[vdW-DF-cx] ZnSiN2 [P3m1], -0.75% biaxial strain in the (0001) plane (remark: without LO-TO splitting): maximum zone-center phonon frequency (no LO-TO splitting) = 1005 cm-1
[PET-OMat-S (machine-learned potential)] SnGeInSb3Te8 [Pm, no. 6] (remark: without LO-TO splitting): maximum zone-center phonon frequency (no LO-TO splitting) = 150 cm-1
[MACE-MPA-0 (machine-learned potential)] CdZn3Se2Te2 [P-4m2, no. 115] (remark: without LO-TO splitting): maximum zone-center phonon frequency (no LO-TO splitting) = 200 cm-1
[PBEsol] YTlBr4 [Cmmm, no. 65], +2.25% strain along [001], no Poisson relaxation (remark: without LO-TO splitting): maximum zone-center phonon frequency (no LO-TO splitting) = 191 cm-1
[PET-OMat-S (machine-learned potential)] HfZrSn2O8 [P422] (remark: without LO-TO splitting): maximum zone-center phonon frequency (no LO-TO splitting) = 704 cm-1
[r2SCAN] ordered Hf0.5Zr0.5N [P4/mmm, no. 123], +2% strain along [100], no Poisson relaxation (remark: without LO-TO splitting): maximum zone-center phonon frequency (no LO-TO splitting) = 508 cm-1
[MACE-MPA-0 (machine-learned potential)] Ge2Pb3C3Sn2 [P3m1, no. 156] (remark: without LO-TO splitting): maximum zone-center phonon frequency (no LO-TO splitting) = 475 cm-1
[PET-OMat-S (machine-learned potential)] InAg2BiSb2 [R3m, no. 160] (remark: without LO-TO splitting): maximum zone-center phonon frequency (no LO-TO splitting) = 113 cm-1
[PBEsol] In2ScBN4 [Cm] (remark: without LO-TO splitting): maximum zone-center phonon frequency (no LO-TO splitting) = 856 cm-1
[SevenNet-l3i5 (machine-learned potential)] L10 NiCu [P4/mmm, no. 123] (remark: without LO-TO splitting): maximum zone-center phonon frequency (no LO-TO splitting) = 264 cm-1
[MACE-MPA-0 (machine-learned potential)] PbMg3S4 [R3m, no. 160] (remark: without LO-TO splitting): maximum zone-center phonon frequency (no LO-TO splitting) = 358 cm-1
[EAM (force field)] CoNi2Cu [P3m1, no. 156] (remark: without LO-TO splitting): maximum zone-center phonon frequency (no LO-TO splitting) = 302 cm-1
[PET-OMat-S (machine-learned potential)] Ti2NBr [P-6m2, no. 187], (0001) biaxial strain, ε = +1% (remark: without LO-TO splitting): maximum zone-center phonon frequency (no LO-TO splitting) = 417 cm-1
[PBEsol] titania [P4_2/mnm, no. 136], with the lattice vectors of GeO2 (remark: without LO-TO splitting): maximum zone-center phonon frequency (no LO-TO splitting) = 914 cm-1 [lab value: unstrained TiO2 (rutile, P42/mnm): highest zone-centre phonon 826 cm⁻¹ (single crystal, B2g mode)]
[LDA] ordered W0.5Mo0.5Te2 [P-6m2, no. 187] (remark: without LO-TO splitting): maximum zone-center phonon frequency (no LO-TO splitting) = 295 cm-1
[PBE] CaCd2P2 [P-3m1], on the lattice of CaCd2As2 (remark: without LO-TO splitting): maximum zone-center phonon frequency (no LO-TO splitting) = 218 cm-1